{"compound": "intermediate in the aqueous cleavage of the Si-Br bond of SiH(SiH3)2-Br (a cluster model of silicon after a halogen's etch) by acid hydrolysis with H3O⁺", "system": "3 further explicit waters, etchant at 1 mol/L, associative path; at this point: adduct", "method": "ωB97M-V/SMD//B3LYP-D4", "Wiberg bond index (WBI) for the Si-Br bond to the departing group": 0.45, "IAO charge on the central Si atom [e]": 0.47, "leaving Br atom charge (IAO) [e]": -0.61, "Wiberg bond order of the new Si–O bond": 0.36}
{"compound": "adsorbed CH₃ on Al-terminated RuAl(100)", "method": "optB88-vdW//rev-vdW-DF2", "remark": "the same calculation in rev-vdW-DF2 missed its lab check on binding energies", "free energy of adsorption with harmonic vibrational contributions at 200 °C and 10 Pa [eV]": -1.22, "free energy of adsorption with harmonic vibrational contributions at 300 °C and 10 Pa [eV]": -1.00, "free energy of adsorption with harmonic vibrational contributions at 400 °C and 10 Pa [eV]": -0.78}
{"compound": "Lu/Ta co-doped orthorhombic Pbcn Hf₀.₅Zr₀.₅O₂ with 6.25% Lu and 6.25% Ta on the cation sites", "system": "cell and ions relaxed to zero stress, single Hf₁₄Zr₁₄Lu₂Ta₂O₆₄ SQS cell", "method": "HSE06 on r²SCAN+rVV10 geometries", "remark": "not checked against measurements", "calculated bandgap energy (counting any defect levels) [eV]": 5.82}
{"compound": "amorphous InGaZnO_x (In/Ga/Zn molar ratio 2/1/1)", "system": "In atom (neighbours O at 2.08, 2.08, 2.18, 2.18 and 2.55 Å; nearest metal Zn at 3.18 Å; 4.01 Å from the defect) at an O vacancy (charge +1; the missing O was bonded to 3 In and 1 Ga; nearest metals In at 1.9 Å, In at 2.0 Å, Ga at 2.4 Å, In at 2.8 Å and Zn at 3.3 Å)", "method": "HSE06 on r²SCAN geometries", "remark": "a learned potential made the glass; it may ionize in a larger cell; this form is never the stable one in HSE06", "atomic s spin population ρs in the PAW sphere [electrons]": 0.003, "α minus β p-electron population in the atom's PAW sphere [electrons]": 0.001, "d contribution to the atomic spin moment inside the PAW sphere [electrons]": 0.000}
{"compound": "a free-standing (101) film of 4 cation layers cut from anatase (I41/amd) TiO2", "system": "2×1 cell, with 5 H2O taken up on each face per 39 Å² cell", "method": "PBEsol on r²SCAN+rVV10 geometries", "remark": "not checked against measurements; some molecules are loosely bound and turn easily; sensitive to the arrangement of H", "abs. face-to-face vacuum-level offset [eV]": 0.02}
{"compound": "pristine TiN (100) facet", "system": "O atom (bonded to C, and to Ti of the surface) of intact adsorbed acetic acid, θ = 0.86 nm⁻²", "method": "r²SCAN+rVV10", "O-C bond distance [Å]": 1.24, "length of the O-Ti bond to the substrate [Å]": 2.18, "height h above the top non-H atom of the adsorbate-free slab [Å]": 2.1}
{"compound": "HfMo2", "space_group": "Fd-3m", "system": "r2SCAN structure", "method": "PBEsol + Boltzmann transport with a constant mean free path", "remark": "the same calculation in r2SCAN missed its lab check", "ordinary low-field Hall coefficient RH at 295 K (negative for electrons) [×10⁻¹⁰ m³/C]": 0.145}
{"compound": "amorphous InGaZnO_x (In/Ga/Zn molar ratio 4/1/1)", "system": "O atom (neighbours Zn at 2.05 Å (which has 4 O), Ga at 2.05 Å (5 O), In at 2.17 Å (5 O), In at 2.23 Å (5 O)), pristine, quenched model 4, 1 eV broadening, energies calibrated against the measured ZnO peak", "method": "r²SCAN with a full core hole", "remark": "such values missed their lab check; a learned potential made the glass", "O K-edge onset energy (σ = 0.25 Mb) [eV]": 531.51, "normalized first moment of the O K-edge XAS spectrum over 528–548 eV [eV]": 538.29, "energy position of peak 1 of 3 in the O K-edge X-ray absorption near-edge structure [eV]": 534.2, "O K-edge absorption peak energy (2nd of 3 peaks) [eV]": 538.0, "oxygen K-edge NEXAFS peak position (3rd peak out of 3) [eV]": 542.2}